Calculated properties

r2SCAN predicts that Mn2Fe3CoB2 [Amm2] has a density of 7.44 g/cm³, a cohesive energy of 4.94 eV/atom and a states at Fermi level of 0.398 per eV per atom. r2SCAN predicts that Ac2CuO4 [I4/mmm] has a calculated least direct gap of 0.95 eV. r2SCAN gives NaLi2P [Fm-3m, No. 225] a net magnetic moment of 0.00 μB/atom. r²SCAN+U predicts that KCrZr2O6 [P2/m] has a density of 3.90 g/cm³ and an energy above competing phases of 71 meV/atom. r²SCAN+rVV10 predicts that TlCaBr3 [R3c, No. 161] has a volume of 34.0 Å³/atom. r2SCAN gives ZnHf3P2N8 [R-3m, No. 166] a calculated band gap of 0.00 eV. r²SCAN+rVV10 predicts that Zr6N6I3Cl5 [P1, No. 1] has a net magnetic moment of 0.00 μB/atom. r2SCAN predicts that BaMn2ThO6 [P4/mmm, No. 123] has a net magnetic moment of 0.80 μB/atom.